Computed values

According to PBEsol, SrNiAl2 (R-3m) has a lowest optical phonon at the zone centre (negative if imaginary) of 92.99 cm⁻¹.
According to MACE-MPA-0 (machine-learned potential), MoCo5 (P-62m) has a lowest optical phonon at the zone centre (negative if imaginary) of 139.6 cm⁻¹.
According to PBEsol, Sc2RhGeSi (C2/m) has a lowest optical phonon at the zone centre (negative if imaginary) of 103.1 cm⁻¹.
According to PET-OMat-S+D3(BJ) (machine-learned potential), Rb2AgRhCl6 (P-3m1) has a lowest optical phonon at the zone centre (negative if imaginary) of 48.18 cm⁻¹.